At the DFT-r2SCAN level, PtGe2O6 (Pbcn, orthorhombic) shows a calculated bandgap energy of 1.9 eV.
At the DFT-HSE06 level, CsLaF4 (Pnma, orthorhombic) shows a calculated bandgap energy of 8.8 eV.
According to DFT-HSE06, Ge2SiO6 (Ibam, orthorhombic) has a calculated bandgap energy of 5.9 eV.
According to DFT-HSE06, ZnPo (P63mc, hexagonal) has a calculated bandgap energy of 0.5 eV.
According to r2SCAN+rVV10, SnGe4Si (P42/n, tetragonal) has a calculated bandgap energy of 0.3 eV.
According to DFT-HSE06, (CO2)(SO2F2) (Cmm2, orthorhombic) has a calculated bandgap energy of 7.3 eV.
According to DFT-HSE06, MgInAs (P21/m, monoclinic) has a calculated bandgap energy of 0.0 eV.
At the DFT-HSE06 level, Te2O5 (P21, monoclinic) shows a calculated bandgap energy of 3.3 eV.